First-principles data

* tetragonal UBiTe (P4/nmm), (001) surface, 8.9-Å-thick slab: HSE06 (remark: doubtful: it includes the strain energy of another functional's geometry) surface energy 0.3 J/m²
* Ga3Al2N3P2 (R3m), (11-20) surface, 5.1 Å film: r²SCAN surface energy 0.9 J/m²
* Co4Ni (Immm), (001) surface, 12.2 Å film: MEAM (force field) surface energy 1.9 J/m²
* tetragonal Ni4Au3 (I4/mmm), (100) surface, 6.9-Å-thick slab: PET-OMat-S (machine-learned potential) surface energy 1.5 J/m²
* trigonal MgAu2AgAl2 (P-3m1), (10-10) surface, 3.9-Å-thick slab: BLYP (remark: doubtful: it includes the strain energy of another functional's geometry) surface energy 0.7 J/m²
* tetragonal FeGaAl (I4mm), (110) surface, 10.7-Å-thick slab: SevenNet-l3i5 (machine-learned potential) surface energy 1.3 J/m²
* orthorhombic Ta4TiC5 (Immm), (010) surface, 8.8-Å-thick slab: r²SCAN surface energy 1.7 J/m²
* tetragonal Pt2CuGa (I4/mmm), (100) surface, 4.0-Å-thick slab: HSE06 (remark: doubtful: it includes the strain energy of another functional's geometry) surface energy 1.7 J/m²
* triclinic Ni2SeTe2 (P-1), (001) surface, 9.9-Å-thick slab: PBEsol (remark: doubtful: the cells may differ in a second way, such as a distortion that only some of them made, so their differences needn't come from the stated change) surface energy 0.2 J/m²
* trigonal SrSn2Se3 (P-3m1), (10-10) surface, 7.4-Å-thick slab: r²SCAN (remark: doubtful: it includes the strain energy of another functional's geometry) surface energy 0.4 J/m²
* orthorhombic Fe2CoNi3 (Cmmm), (010) surface, 20.9-Å-thick slab: r²SCAN surface energy 2.6 J/m²
* rhombohedral Co2PtNi2 (R-3m), (10-11) surface, 4.4-Å-thick slab: EAM (force field) surface energy 2.3 J/m²